Calculations on Pt2CuSi (space group P4/mmm) with GGA-PBEsol yield a ρ × λ (directional average) of 10.18 10⁻¹⁶ Ω m², a bulk resistivity × MFP, basal plane of 10.47 10⁻¹⁶ Ω m², a ρλ along the c-axis of 9.642 10⁻¹⁶ Ω m², a Poisson's ratio ν_H in the Hill approximation of 0.403, a polycrystalline P-wave velocity of 4.255 km s⁻¹ and an aggregate shear-wave velocity V_S of 1.716 km s⁻¹.
Calculations on ZrNaKCl₆ (space group I4̄) with r²SCAN yield a mass per unit volume of 2.462 g/cm^3, a mean nearest-neighbour distance of 2.609 Å, a unit-cell parameter a of 7.018 Å, a lattice constant c of 10.02 Å, an average distance from K to its 8 nearest neighbors of 3.359 Å and an average distance from Na to its 8 nearest neighbors of 3.238 Å.
Calculations on GaIn₃B₂As₆ (space group P3m1) with MACE-MPA-0 (machine-learned potential) yield a bulk modulus B of 65 GPa.
With HSE, we obtain for Cu₃Mo (space group Pmmm) (remark: without LO-TO splitting) a top zone-centre optical mode of 242 1/cm.
Calculations on MgCd₃SeTe₃ (space group R3m) with LDA yield a calculated minimum direct band gap of 0.358 eV.
Calculations on Pb₃MgS₂Se₂ (space group R3m) with MACE-MPA-0 (machine-learned potential) (remark: without LO-TO splitting) yield a top zone-centre optical mode of 275 1/cm.
Calculations on Ga6PAs3Sb2 (space group P3m1) with LDA (remark: doubtful: it includes the strain energy of another functional's geometry) yield a formation energy from the elements of -0.21 eV per atom.
Calculations on AgLa2 (space group P4/mmm) with r²SCAN yield a mean atomic volume of 30.9 A^3/atom.